First-principles data

DFT (r2SCAN) predicts that neutral palladium on the sulfur site in PdBiS (space group No. 198) (24-atom cell, from the pure elements) has a defect formation energy of 1.4 eV. DFT-PBEsol predicts that a (311)-oriented surface of Au₃Cu (space group No. 221) (4.8 Å film) has an average nearest-neighbor distance ⟨d_NN⟩ of 2.580 angstrom, a z_max − z_min of the slab's atomic positions of 3.428 angstrom and a separation of the closest pair of atoms of 2.504 angstrom. DFT (r2SCAN) gives a (100)-oriented surface of TaNb₃Ti₂C₆ (space group No. 12) (9.3 Å film) an average nearest-neighbor distance ⟨d_NN⟩ of 2.135 angstrom, a z_max − z_min of the slab's atomic positions of 7.779 angstrom and a separation of the closest pair of atoms of 2.045 angstrom. DFT (LDA) gives BaPt₃ (space group No. 166) a N(E) within ~0.2 eV of E_F of 0.533 states/eV per atom. hybrid DFT (HSE06) predicts that RbTlS (space group No. 156) has a computed smallest direct gap of 2.218 eV. DFT-PBEsol gives a manganese-for-iridium substitution (next to 6 Gd and 3 In) in GdIrIn (space group No. 157) (1 in 9) a ΔE_sub of 2.2 eV. DFT (r2SCAN) gives a cadmium-for-zinc substitution in LaPd₄ZnAl₂ (space group No. 166) (1 in 4) an a-axis length of 4.290 angstrom, a c lattice constant of 26.81 angstrom, an average bond length at the dopant site (8 nearest neighbors) of 2.688 angstrom and a relative change in volume per atom of 1.302 %. DFT (r2SCAN) predicts that LiGaS₂ (space group No. 122) has a formation enthalpy of -1.2 eV atom⁻¹. DFT (r2SCAN) predicts that a (010)-oriented surface of Ba₃TcO₆ (space group No. 12) (9.0 Å film) has an average nearest-neighbor distance ⟨d_NN⟩ of 2.116 angstrom, a z_max − z_min of the slab's atomic positions of 8.384 angstrom and a separation of the closest pair of atoms of 1.769 angstrom. hybrid DFT (HSE06) gives Zr substituting for Nb in NbMoRuC (space group P-6m2) (1 in 8) a ΔE_sub of -0.2 eV. hybrid DFT (HSE06) predicts that AgAuO₃ (space group No. 9) has an E_mix (ref. Ag₂O₃ and Au₂O₃, both Fdd2) of -13.32 meV/atom. DFT (r2SCAN) gives a scandium-for-zirconium substitution in HfZrCu₂Sn₄ (space group No. 99) (1 in 4) a ΔE_sub of -0.1 eV.